Simulation summary

crystal & functional & contact hyperfine parameter a for ¹³C on site C1 [MHz] & nuclear spin memories per defect & spin dephasing time T$_{2}$* [µs] \\
\hline
NV⁻ in (−1.8, −1.8, −1.8)%-strained diamond with a back-site Si impurity and ¹³C and ²⁹Si isotope fractions of 3.55% and 1.2% respectively & PBE (216 sites) and PyCCE & 149 & 1.17 & 0.414 \\